First-principles data

SrSnF6 (Fm-3m, #225) by r2SCAN meta-GGA => me* 0.74 m_e
Rb2Li2ZrO4 (C2/m, #12) by r2SCAN meta-GGA => me* 1.00 m_e
Sm3Si6N11 (P4bm, #100) by r2SCAN meta-GGA => me* 2.80 m_e
KLiReBr6 (P-31c, #163) by r²SCAN+rVV10 => me* 9.20 m_e
Tl3TcBr7 (Cm, #8) by r²SCAN+rVV10 => me* 6.00 m_e
hilgardite-1A (Ca2B5O9Cl·H2O) (P1, #1) by r2SCAN meta-GGA => me* 0.60 m_e
Er2O2(CN2) (P-3m1, #164) by r2SCAN meta-GGA => me* 0.70 m_e
C11H11N3O (P-1, #2) by r²SCAN+rVV10 => me* 2.80 m_e
C12H15ClO3 (P-1, #2) by r²SCAN+rVV10 => me* 16.00 m_e
double perovskite Ca2FeWO6 by r²SCAN+U => me* 2.50 m_e
BaCa4Te5 (C2/m) by r²SCAN+rVV10 => me* 0.38 m_e
K2HgGeTe4 (I-42m, #121) by r²SCAN+rVV10 => me* 0.28 m_e
Na2FeO4 (Cmcm) by r²SCAN+U => me* 5.40 m_e
Cs3Ca2SnCl9 (P-3m1, #164) by r²SCAN+rVV10 => me* 0.95 m_e
Rb2MoI2Br4 (C2/m) by r²SCAN+U+rVV10 => me* 1.70 m_e
HgTeCl (C2/m, #12) by r²SCAN+rVV10 => me* 0.21 m_e
KMnHP3O10 (C2/c, #15) by r²SCAN+U => me* 0.94 m_e
CeAc2UO8 (P2/m, #10) by r2SCAN meta-GGA => me* 4.60 m_e
Cs2H2Te (C2/c) by r²SCAN+rVV10 => me* 0.60 m_e
Al2O3 (P21/m, #11) by r2SCAN meta-GGA => me* 0.51 m_e
C8H6Cu2I2N2 (P21/c) by r²SCAN+rVV10 => me* 15.00 m_e
MgCo2Cl6 (C2/m, #12) by r²SCAN+U+rVV10 => me* 27.00 m_e
SrSnSe2 (P21/m, #11) by r²SCAN+rVV10 => me* 0.28 m_e
S4I2O15 (P1, #1) by r²SCAN+rVV10 => me* 1.40 m_e